Compound, Space group, Case, Theory, Calculated band gap [eV]
LaTaO4, Pbca, -2.4% biaxial strain in the (001) plane, hybrid DFT (HSE06), 4.24